HfCr2CP [Cmcm, #63]
functional: r²SCAN
closest Cr–C contact distance: 1.86 Å
closest Cr–P contact distance: 2.28 Å
closest Hf–C contact distance: 2.46 Å

Ti4AuSnN2 [P-6m2]
functional: r²SCAN
closest Ti–N contact distance: 2.08 Å
closest Ti–Au contact distance: 2.83 Å
closest Ti–Sn contact distance: 2.91 Å